First-principles data

When the ligand transfer F* + Al(C2H5)3 → C2H5* + AlF(C2H5)2, which hands C2H5 to a top Hf atom (originally bonded to 5 F and 3 O) on fluorinated monoclinic HfO2(-111), with 18.3 F per nm² (1.31 nm² cell) is calculated with HSE06-D3(BJ)//r2SCAN+rVV10 (remark: not checked against measurements; the starting site has a lower form; the surface is metastable, as it has a lower form), the energy of the deepest minimum found relative to the separated reactants is -2.17 eV and the energy of the separated products relative to the most strongly bound state found is 2.23 eV.
When the ligand transfer F* + AlCl3 → Cl* + AlFCl2, which hands Cl to a top Al atom (originally bonded to 4 F and 2 O) on AlOF in the amorphous phase (simulation cell with a 1.39 nm² cross-section parallel to the surface) is calculated with r2SCAN+rVV10 (remark: not checked against measurements; one site of one small amorphous model; the starting site has a lower form), the energy of the deepest minimum found relative to the separated reactants is -2.35 eV and the energy of the separated products relative to the most strongly bound state found is 2.45 eV.
When the ligand transfer F* + TiCl4 → Cl* + TiFCl3, which hands Cl to a top Al atom (originally bonded to 2 O and 2 F) on F-terminated α-Al2O3(0001) (10.2 F/nm²) (simulation cell with a 1.37 nm² cross-section parallel to the surface) is calculated with ωB97M-V//r2SCAN+rVV10 (remark: not checked against measurements; the starting site has a lower form), the energy of the deepest minimum found relative to the separated reactants is -1.14 eV and the energy of the separated products relative to the most strongly bound state found is 1.07 eV.
When the ligand transfer F* + B(CH3)3 → CH3* + BF(CH3)2, which hands CH3 to a top Ga atom (originally bonded to 5 F) on GaF3(01-12) at its fivefold site (simulation cell with a 2.01 nm² cross-section parallel to the surface) is calculated with rev-vdW-DF2//r2SCAN+rVV10 (remark: not checked against measurements), the energy of the deepest minimum found relative to the separated reactants is -1.35 eV and the energy of the separated products relative to the most strongly bound state found is 1.18 eV.
When the ligand transfer F* + SiCl3(CH3) → Cl* + SiFCl2(CH3), which hands Cl to a top Al atom (originally bonded to 5 F) on α-AlF3(01-12) at its fivefold-coordinated site (simulation cell with a 1.92 nm² cross-section parallel to the surface) is calculated with rev-vdW-DF2//r2SCAN+rVV10 (remark: not checked against measurements), the energy of the deepest minimum found relative to the separated reactants is -1.28 eV.
We ran ωB97M-V//r2SCAN+rVV10 on the ligand transfer F* + SiBr4 → Br* + SiFBr3, which hands Br to a top Zn atom (originally bonded to 5 F) on (110) ZnF2 surface (simulation cell with a 1.65 nm² cross-section parallel to the surface) (remark: not checked against measurements) and found that its energy of the deepest minimum found relative to the separated reactants is -1.82 eV and its energy of the separated products relative to the most strongly bound state found is 0.84 eV.
We ran RPBE//r2SCAN+rVV10 on the ligand transfer F* + BCl3 → Cl* + BFCl2, which hands Cl to the added Zr atom (originally bonded to 6 F) on β-ZrF4(100) with one added ZrF4 unit (1.54 nm² cell) (remark: not checked against measurements) and found that its energy of the deepest minimum found relative to the separated reactants is 0.15 eV and its energy of the separated products relative to the most strongly bound state found is -0.32 eV.
When the ligand transfer Cl* + Sn(acac)2 → acac* + SnCl(acac), which hands acac to a top La atom (originally bonded to 8 Cl) on LaCl3(10-10) (1.96 nm² cell) is calculated with rev-vdW-DF2//r2SCAN+rVV10 (remark: not checked against measurements), the energy of the deepest minimum found relative to the separated reactants is -1.95 eV and the energy of the separated products relative to the most strongly bound state found is 1.24 eV.
We ran r2SCAN+rVV10 on the ligand transfer F* + B(NMe2)3 → NMe2* + BF(NMe2)2, which hands NMe2 to a top Ga atom (originally bonded to 3 F and 2 O) on fluorinated β-Ga2O3(010), θ(F) = 11.6 nm⁻² (simulation cell with a 1.37 nm² cross-section parallel to the surface) (remark: not checked against measurements; the surface is metastable, as it has a lower form) and found that its energy of the deepest minimum found relative to the separated reactants is -2.27 eV and its energy of the separated products relative to the most strongly bound state found is 1.12 eV.
We ran HSE06-D3(BJ)//r2SCAN+rVV10 on the ligand transfer F* + SiCl2(CH3)2 → Cl* + SiFCl(CH3)2, which hands Cl to a top Pb atom (originally bonded to 7 F) on β-phase PbF2(111) (simulation cell with a 1.35 nm² cross-section parallel to the surface) (remark: not checked against measurements) and found that its energy of the deepest minimum found relative to the separated reactants is -1.40 eV.
We ran RPBE//r2SCAN+rVV10 on the ligand transfer F* + BCl3 → Cl* + BFCl2, which hands Cl to a top Zn atom (originally bonded to 4 F and 1 O; already with 1 Cl in place of as many F) on fluorinated wurtzite ZnO(10-10), with 11.9 F per nm² (1.34 nm² cell) (remark: not checked against measurements; the surface is metastable, as it has a lower form) and found that its energy of the deepest minimum found relative to the separated reactants is -0.62 eV and its energy of the separated products relative to the most strongly bound state found is -0.22 eV.
We ran HSE06-D3(BJ)//r2SCAN+rVV10 on the ligand transfer F* + Ti(NMe2)4 → NMe2* + TiF(NMe2)3, which hands NMe2 to a top Hf atom (originally bonded to 6 F) on (100) HfF4 surface (simulation cell with a 1.52 nm² cross-section parallel to the surface) (remark: not checked against measurements) and found that its energy of the deepest minimum found relative to the separated reactants is -2.49 eV and its energy of the separated products relative to the most strongly bound state found is 1.92 eV.
When the ligand transfer F* + SiCl4 → Cl* + SiFCl3, which hands Cl to a top Sc atom (originally bonded to 6 F) on ScF3(100) (6-fold coordinated site) (simulation cell with a 1.62 nm² cross-section parallel to the surface) is calculated with r2SCAN+rVV10 (remark: not checked against measurements), the energy of the deepest minimum found relative to the separated reactants is -1.32 eV and the energy of the separated products relative to the most strongly bound state found is 0.82 eV.